gallium antimonide, slab model of the (110) surface, about 11 Å thick by PBE0@PBE → ionization potential (IP) 5.1 eV
BiSbI6 in P312, sheet, 1 layer by HSE06@PBE → ionization potential (IP) 6.6 eV
ordered HgSe0.8Te0.2 in I-4m2, (100)-oriented surface, 6.6 Å film by LDA → ionization potential (IP) 5.3 eV
KCsS in F-43m, (110)-oriented surface, 8.2 Å film by PBEsol → ionization potential (IP) 3.3 eV
SnGe2SeTe2 in P3m1, (11-20)-oriented surface, 6.4 Å film by rSCAN (remark: doubtful: the cell's symmetry or starting geometry may have kept it from a lower structure) → ionization potential (IP) 5.0 eV
stishovite (SiO2) in P42/mnm, (110) surface, 8.9 Å film by PBE → ionization potential (IP) 7.7 eV; vs lab value: SiO2 (amorphous): ionisation energy = 9.4 eV
MgCaTe2 in P3m1, (11-20)-oriented surface, 4.7 Å film by LAK → ionization potential (IP) 5.7 eV
Al6C3SeS2 in P31m, (10-10)-oriented surface, 10.4 Å film by PBE → ionization potential (IP) 4.6 eV
HfSiTe4 in Cmc2_1, (110)-oriented surface, 3.8 Å film by HSE06 → ionization potential (IP) 5.6 eV
W3Te2Se4, sheet by PBE → ionization potential (IP) 4.9 eV
TiGeO4 in I41/a, (001) surface, 10.2 Å film by MS2 → ionization potential (IP) 7.4 eV
YScN2 in C2/m, (010) surface, 8.3 Å film by HSEsol → ionization potential (IP) 3.4 eV